* BaFe₂O₃(OH)₂·7H₂O (#2): r2SCAN+U+rVV10 bulk modulus K 29 GPa
* Li₃MgNi₃RuO₈ (#3): r2SCAN+U bulk modulus K 140 GPa
* Nb₃Mn₂Pd (#141): r2SCAN bulk modulus K 154 GPa
* La₁₀ThCoNiSb₁₁ (#1): r2SCAN bulk modulus K 59 GPa
* ZnFe3(P2O7)2 (P21/c): r2SCAN+U bulk modulus K 109 GPa
* Sr₈V₈O₂₃ (#139): r2SCAN bulk modulus K 172 GPa
* La₄Co₅Ir (#12): r2SCAN bulk modulus K 62 GPa
* Mn₄Ir₃Al₄ (#123): r2SCAN bulk modulus K 150 GPa
* VO (#12): r2SCAN+U bulk modulus K 172 GPa
* TiMoF₈ (#147): r2SCAN+U+rVV10 bulk modulus K 20 GPa
* Fe₂O(SO₄)₂ (#12): r2SCAN+U+rVV10 bulk modulus K 72 GPa
* Ca₅NiPd₂N₂ (#123): r2SCAN bulk modulus K 67 GPa